Calculated properties

Formula & Space group & Case & Theory & Remark & Defect magnetic moment μ in the q = -1 state [μ_B] & Defect magnetic moment μ in the q = -2 state [μ_B] \\
\hline
InGaZnO4 & P2/m & Ga on Zn's site next to a vacancy of In, an ordered alloy & HSE06 & Ga_Zn–v_In can rearrange into a lower defect & 1 & 0 \\